GaN, antisite nitrogen on the gallium sublattice, charge +1, spin 1/2, about C3v symmetry, nucleus: N with 1 N at 1.45 Å and 3 Ga at 2.04 to 2.14 Å, 1.45 Å from the atom with the most spin, mean of 3 alike by DD-PBE0 on HSE06 geometries → ¹⁴N isotropic hyperfine coupling constant 1.77 MHz, b(¹⁴N) in A∥ = a + 2b 3.17 MHz, C$_Q$(¹⁴N) 5.33 MHz, net unpaired spin inside the atomic Voronoi polyhedron 0.048 electrons